DFT results

[r2SCAN] scandium zirconium nitride (Sc₃ZrN) in Pm3̄m: modulus of elasticity in shear = 53 GPa, elastic modulus (E) = 135 GPa
[r²SCAN+U] SrVSi2O6 in C2/c: modulus of elasticity in shear = 67 GPa, elastic modulus (E) = 171 GPa
[r²SCAN+rVV10] tantalum telluride (Ta₃Te₂) in P4/nmm: modulus of elasticity in shear = 22 GPa, elastic modulus (E) = 59 GPa
[r2SCAN] scandium palladium boride (Sc₂Pd₆B) in R3̄m: modulus of elasticity in shear = 32 GPa, elastic modulus (E) = 89 GPa